First-principles data

Compound  Space group  Functional  Remark  Energy of mixing ΔE_mix (reference states: AgSbSe3 and AgSbS3, both in space group Cmcm) [meV/atom]
Ag2Sb2SeS5  Cm  BLYP  doubtful: it includes the strain energy of another functional's geometry  4.902
ordered AgSbSe1.5S1.5  Cm  mBEEF  doubtful: the cell and its end members may not have kept one structure  8.787